formula, space group, system, functional, energy relative to the R-3 order [meV/atom]
CdIn2SiO6, R3, "R3 ordering, 65% unlike pairs", DFT (PBEsol), -18.38